DFT results

## reaction 5 Sc(N(CH3)2)3(g) + 9/2 SiCl4(g) → Sc5Si3(s) + 11 CH3NCH2(g) + 3/2 SiCl2(g) + 4 HCN(g) + 4 CH4(g) + 15 HCl(g)
r²SCAN+rVV10//rev-vdW-DF2 results
remark: this method missed its lab check, putting depositions too far uphill
electronic reaction energy: 33.05 eV
reaction free energy with each gas at 1 bar (200 °C): 12.24 eV
reaction free energy with each gas at 1 bar (300 °C): 8.47 eV
reaction free energy with each gas at 1 bar (400 °C): 4.70 eV

## reaction Ir(CH2CHCH2)3(g) → Ir(s) + CH2CCH2(g) + 3 C2H2(g) + 5/2 H2(g)
r²SCAN+rVV10//rev-vdW-DF2 results
remark: this method missed its lab check, putting depositions too far uphill
electronic reaction energy: 8.10 eV
reaction free energy with each gas at 1 bar (200 °C): 3.30 eV
reaction free energy with each gas at 1 bar (300 °C): 2.47 eV
reaction free energy with each gas at 1 bar (400 °C): 1.63 eV

## reaction 48/5 Ti5Si3(s) + Ti(N(CH3)2)2Cl2(g) → 36/5 Ti5Si4(s) + TiCl2(s) + 6 TiH2(s) + 4 TiC(s) + 2 TiN(s)
RPBE//rev-vdW-DF2 results
remark: this method missed its lab check, putting depositions too far uphill
electronic reaction energy: -8.18 eV
reaction free energy with each gas at 1 bar (200 °C): -6.87 eV
reaction free energy with each gas at 1 bar (300 °C): -6.40 eV
reaction free energy with each gas at 1 bar (400 °C): -5.92 eV

## the reaction Ni(tmeda)Cl2(g) + 5/3 Al(CH3)3(g) → NiAl(s) + 2/3 AlCl3(g) + tmeda(g) + 5/2 C2H4(g) + 5/2 H2(g), tmeda: tetramethylethylenediamine
r²SCAN+rVV10//rev-vdW-DF2 results
remark: this method missed its lab check, putting depositions too far uphill
electronic reaction energy: 0.90 eV
reaction free energy with each gas at 1 bar (200 °C): -1.81 eV
reaction free energy with each gas at 1 bar (300 °C): -2.27 eV
reaction free energy with each gas at 1 bar (400 °C): -2.73 eV

## reaction Ni(tmeda)Cl2(g) + 3 SiH3N(CH3)2(g) → NiSi2(s) + tmeda(g) + 3 CH3NCH2(g) + SiCl2(g) + 6 H2(g), tmeda: tetramethylethylenediamine
rev-vdW-DF2 results
remark: this method missed its lab check, putting depositions too far uphill
electronic reaction energy: 3.47 eV
reaction free energy with each gas at 1 bar (200 °C): -1.79 eV
reaction free energy with each gas at 1 bar (300 °C): -2.70 eV
reaction free energy with each gas at 1 bar (400 °C): -3.63 eV

## reaction Ti(N(CH3)2)2Cl2(g) + 2 Si3H8(g) → TiSi2(s) + 2 CH3NCH2(g) + 2 SiH3Cl(g) + 2 H2(g) + 2 SiH4(g)
RPBE//rev-vdW-DF2 results
remark: this method missed its lab check, putting depositions too far uphill
electronic reaction energy: 2.26 eV
reaction free energy with each gas at 1 bar (200 °C): -0.87 eV
reaction free energy with each gas at 1 bar (300 °C): -1.42 eV
reaction free energy with each gas at 1 bar (400 °C): -1.97 eV

## the reaction 2 Ni(iPr-amd)2(g) + 4 [Al(CH3)2Cl]2(g) → Ni2Al3(s) + 4 Al(iPr-amd)Cl2(g) + Al(CH3)3(g) + 13 CH3(g), iPr-amd: N,N'-diisopropylacetamidinate
rev-vdW-DF2 results
remark: this method missed its lab check, putting depositions too far uphill
electronic reaction energy: 16.93 eV
reaction free energy with each gas at 1 bar (200 °C): 7.25 eV
reaction free energy with each gas at 1 bar (300 °C): 5.51 eV
reaction free energy with each gas at 1 bar (400 °C): 3.80 eV

## reaction PtF6(g) + 3 chd(g) → Pt(s) + 3 C6H6(g) + 6 HF(g), chd: 1,3-cyclohexadiene
rev-vdW-DF2 results
remark: this method missed its lab check, putting depositions too far uphill
electronic reaction energy: -9.14 eV
reaction free energy with each gas at 1 bar (200 °C): -12.48 eV
reaction free energy with each gas at 1 bar (300 °C): -13.13 eV
reaction free energy with each gas at 1 bar (400 °C): -13.78 eV

## formation of solid MoSi2 from MoF6(g), 2 SiCl4(g) and 7 H2(g) with release of 8 HCl(g) and 6 HF(g)
r²SCAN+rVV10//rev-vdW-DF2 results
remark: this method missed its lab check, putting depositions too far uphill
electronic reaction energy: 6.35 eV
reaction free energy with each gas at 1 bar (200 °C): 3.60 eV
reaction free energy with each gas at 1 bar (300 °C): 2.96 eV
reaction free energy with each gas at 1 bar (400 °C): 2.31 eV

## net reaction HfF4 (gas) + 5 SiHCl3 (gas) ⟶ HfSi (solid) + 4 SiCl3F (gas) + H2 (gas) + 3 HCl (gas)
rev-vdW-DF2 results
remark: this method missed its lab check, putting depositions too far uphill
electronic reaction energy: 2.12 eV
reaction free energy with each gas at 1 bar (200 °C): 1.15 eV
reaction free energy with each gas at 1 bar (300 °C): 0.96 eV
reaction free energy with each gas at 1 bar (400 °C): 0.77 eV

## reaction Co(iPr-amd)2(g) + 2 SiH3Cl(g) → CoSi2(s) + 4 CH3CCH(g) + 2 CH3CN(g) + 8 H2(g) + N2(g) + 2 HCl(g), iPr-amd: N,N'-diisopropylacetamidinate
rev-vdW-DF2 results
remark: this method missed its lab check, putting depositions too far uphill
electronic reaction energy: 12.29 eV
reaction free energy with each gas at 1 bar (200 °C): 0.62 eV
reaction free energy with each gas at 1 bar (300 °C): -1.39 eV
reaction free energy with each gas at 1 bar (400 °C): -3.41 eV

## deposition of Mo5Si3(s) from 5 MoO2Cl2(g), 11 Si2Cl6(g) and 10 H2(g) with release of 19 SiCl4(g) and 10 H2O(g)
rev-vdW-DF2 results
remark: this method missed its lab check, putting depositions too far uphill
electronic reaction energy: -8.88 eV
reaction free energy with each gas at 1 bar (200 °C): -8.74 eV
reaction free energy with each gas at 1 bar (300 °C): -8.99 eV
reaction free energy with each gas at 1 bar (400 °C): -9.20 eV

## overall reaction 5 Ti(C6H6)2(g) + 3 SiH3N(CH3)2(g) → Ti5Si3(s) + 10 C6H6(g) + 3 CH3NCH2(g) + 6 H2(g)
r²SCAN+rVV10//rev-vdW-DF2 results
remark: this method missed its lab check, putting depositions too far uphill
electronic reaction energy: -1.16 eV
reaction free energy with each gas at 1 bar (200 °C): -8.47 eV
reaction free energy with each gas at 1 bar (300 °C): -9.86 eV
reaction free energy with each gas at 1 bar (400 °C): -11.26 eV

## the reaction Rh(acac)3(g) + 69/2 O3(g) → Rh(s) + 15 CO2(g) + 69/2 O2(g) + 21/2 H2O(g), acac: acetylacetonate
optB88-vdW//rev-vdW-DF2 results
remark: this method missed its lab check, putting depositions too far uphill
electronic reaction energy: -117.39 eV
reaction free energy with each gas at 1 bar (200 °C): -133.97 eV
reaction free energy with each gas at 1 bar (300 °C): -137.51 eV
reaction free energy with each gas at 1 bar (400 °C): -140.96 eV

## the reaction Zr(N(CH3)2)3Cp(g) + 4 AlH3(N(CH3)3)(g) → ZrAl3(s) + AlCp(g) + 4 N(CH3)3(g) + 3 CH3NCH2(g) + 15/2 H2(g)
RPBE//rev-vdW-DF2 results
remark: this method missed its lab check, putting depositions too far uphill
electronic reaction energy: 3.02 eV
reaction free energy with each gas at 1 bar (200 °C): -4.21 eV
reaction free energy with each gas at 1 bar (300 °C): -5.55 eV
reaction free energy with each gas at 1 bar (400 °C): -6.90 eV

## reaction 1/2 [ScBr3]2(g) + 5/2 SiH3N(CH3)2(g) → ScSi(s) + 5/2 CH3NCH2(g) + 3/2 SiBr2(g) + 5 H2(g)
rev-vdW-DF2 results
remark: this method missed its lab check, putting depositions too far uphill
electronic reaction energy: 6.78 eV
reaction free energy with each gas at 1 bar (200 °C): 2.48 eV
reaction free energy with each gas at 1 bar (300 °C): 1.73 eV
reaction free energy with each gas at 1 bar (400 °C): 0.97 eV

## reaction 2 Co(acac)2(g) + 7 Si2Cl6(g) → Co2Si(s) + 13 SiCl2(g) + 6 C2H2(g) + 8 CO(g) + 16 HCl(g), acac: acetylacetonate
optB88-vdW//rev-vdW-DF2 results
remark: this method missed its lab check, putting depositions too far uphill
electronic reaction energy: 55.53 eV
reaction free energy with each gas at 1 bar (200 °C): 26.37 eV
reaction free energy with each gas at 1 bar (300 °C): 21.05 eV
reaction free energy with each gas at 1 bar (400 °C): 15.76 eV

## reaction TaCl5(g) + H2(g) + NH3(g) → TaN(s) + 5 HCl(g)
r²SCAN+rVV10//rev-vdW-DF2 results
remark: this method missed its lab check, putting depositions too far uphill
electronic reaction energy: 2.31 eV
reaction free energy with each gas at 1 bar (200 °C): 0.87 eV
reaction free energy with each gas at 1 bar (300 °C): 0.63 eV
reaction free energy with each gas at 1 bar (400 °C): 0.39 eV

## reaction HfF4(g) + 2 Si2H6(g) → HfSi2(s) + 2 SiF2(g) + 6 H2(g)
r²SCAN+rVV10//rev-vdW-DF2 results
remark: this method missed its lab check, putting depositions too far uphill
electronic reaction energy: 2.52 eV
reaction free energy with each gas at 1 bar (200 °C): -0.38 eV
reaction free energy with each gas at 1 bar (300 °C): -0.93 eV
reaction free energy with each gas at 1 bar (400 °C): -1.48 eV

## reaction 1/2 Al(C2H5)3(g) + 1/2 [Cu(Me-amd)]2(g) → Cu(s) + 1/2 Al(Me-amd)(C2H5)2(g) + 1/2 HMe-amd(g) + 1/2 C2H4(g), HMe-amd: N,N'-dimethylacetamidine, Me-amd: N,N'-dimethylacetamidinate
RPBE//rev-vdW-DF2 results
remark: this method missed its lab check, putting depositions too far uphill
electronic reaction energy: -0.84 eV
reaction free energy with each gas at 1 bar (200 °C): -1.27 eV
reaction free energy with each gas at 1 bar (300 °C): -1.35 eV
reaction free energy with each gas at 1 bar (400 °C): -1.44 eV

## overall reaction WF6(g) + 2NH3(g) = W(s) + N2(g) + 6HF(g)
r²SCAN+rVV10//rev-vdW-DF2 results
remark: this method missed its lab check, putting depositions too far uphill
electronic reaction energy: 4.92 eV
reaction free energy with each gas at 1 bar (200 °C): 2.01 eV
reaction free energy with each gas at 1 bar (300 °C): 1.46 eV
reaction free energy with each gas at 1 bar (400 °C): 0.90 eV

## reaction CoCp2(g) + 10 HCOOH(g) → Co(s) + 20 CO(g) + 15 H2(g)
optB88-vdW//rev-vdW-DF2 results
remark: this method missed its lab check, putting depositions too far uphill
electronic reaction energy: 21.23 eV
reaction free energy with each gas at 1 bar (200 °C): 1.39 eV
reaction free energy with each gas at 1 bar (300 °C): -1.93 eV
reaction free energy with each gas at 1 bar (400 °C): -5.27 eV

## reaction Ru(CO)5(g) + 3/2 AlH(CH3)2(g) → RuAl(s) + 1/2 Al(CH3)3(g) + 5 CO(g) + 3/2 CH4(g)
RPBE//rev-vdW-DF2 results
remark: this method missed its lab check, putting depositions too far uphill
electronic reaction energy: 0.24 eV
reaction free energy with each gas at 1 bar (200 °C): -2.50 eV
reaction free energy with each gas at 1 bar (300 °C): -3.05 eV
reaction free energy with each gas at 1 bar (400 °C): -3.58 eV

## reaction Ti(CH3)2Cp2(g) + 1/2 Si2H6(g) → TiSi(s) + 16/7 CpH(g) + 3/2 H2(g) + 4/7 CH4(g)
optB88-vdW//rev-vdW-DF2 results
remark: this method missed its lab check, putting depositions too far uphill
electronic reaction energy: 0.72 eV
reaction free energy with each gas at 1 bar (200 °C): -1.19 eV
reaction free energy with each gas at 1 bar (300 °C): -1.55 eV
reaction free energy with each gas at 1 bar (400 °C): -1.91 eV

## the reaction MoH2Cp2(g) + 2/3 H2(g) → Mo(s) + 10/3 CH3CCH(g)
rev-vdW-DF2 results
remark: this method missed its lab check, putting depositions too far uphill
electronic reaction energy: 4.32 eV
reaction free energy with each gas at 1 bar (200 °C): 2.51 eV
reaction free energy with each gas at 1 bar (300 °C): 2.12 eV
reaction free energy with each gas at 1 bar (400 °C): 1.74 eV